Computed values

hybrid DFT (HSE06) predicts that Asᵢ in 3C-silicon carbide (charge +1, 2 unpaired electrons) (remark: rough, as a distortion around the defect is nearly unstable) has a stretching force constant between As and Si (the 3 nearest Si) of 15.5 eV/Å² and a stretching force constant between As and Si (the 4th nearest Si) of 13.8 eV/Å².